First-principles data

## rhombohedral Cd$_{2}$ZnTeO$_{6}$ in No. 146
HSE06 results
calculated lowest direct bandgap: 2.67 eV
density: 6.91 g/cm3
decomposition energy ΔE$_{d}$ (compound minus competing phases): 27 meV per atom

## SrAl4O7 in C2/c, gap: G0W0
the Bethe-Salpeter equation (on r2SCAN's bands) results
E$_{b}$^BSE (lowest singlet exciton): 0.718 eV
energy of the first bright exciton relative to the lowest singlet exciton: 0.000 meV
offset above S$_{1}$ of the lowest singlet exciton that is not optically dark: 0.000 meV
total oscillator strength of the lowest bright exciton: 0.27 per nm³
f$_{osc}$ (first bright exciton, optimal polarization): 0.8 per nm³
E(S$_{1}$) − E(T$_{1}$): 56.6 meV

## tetragonal CsAuBrCl$_{2}$ in No. 140
r2SCAN+rVV10 results
magnetic moment per atom: 0.00 μB/atom

## orthorhombic CoNiSiP in No. 26
phonons alone in r2SCAN, at 300 K results
electron mean free path λ at 300 K (r2SCAN): 8.5 nm

## hexagonal Ti$_{6}$Si$_{2}$B in No. 189
r2SCAN+rVV10, from the optical spectrum results
ħω_p (Drude): 3.00 eV

## monoclinic MgZnSbN$_{3}$ in No. 4
r2SCAN+rVV10 results
volume: 13.1 Å³/atom

## γ′-V$_{2}$O$_{5}$ in No. 62
r2SCAN results
electronic dielectric constant: 5.44
lowest optic-mode frequency ω$_{opt}$,min: -215 1/cm
highest zone-centre vibrational frequency including the LO shift: 1091 1/cm
refractive index for light polarised along the slowest principal axis: 2.66
maximum principal value of the vanadium Born effective charge tensor: 10.96 e
measured: V2O5 (Pmmn): electronic permittivity = 4

## trigonal Zr$_{2}$N$_{2}$Se in No. 164
HSE06 results
calculated lowest direct bandgap: 2.48 eV

## orthorhombic K$_{2}$NiP$_{2}$ in No. 63
r2SCAN results
calculated Kane energy at the minimum direct band gap: 0.00 eV
calculated optical absorption edge minus bandgap: 0.33 eV

## monoclinic ZrCl$_{3}$ in No. 12
r2SCAN+D4 results
density: 3.14 g/cm3
decomposition energy ΔE$_{d}$ (compound minus competing phases): 4 meV per atom
measured: ZrCl3 (phase not stated): density = 3 g/cm³ (291 K)

## rhombohedral Na$_{3}$AuSe$_{2}$ in No. 167
r2SCAN+rVV10 results
remark: without LO-TO splitting
top zone-centre optical mode: 249 1/cm

## orthorhombic YAgHg in No. 47
r2SCAN+rVV10 results
volume: 22.4 Å³/atom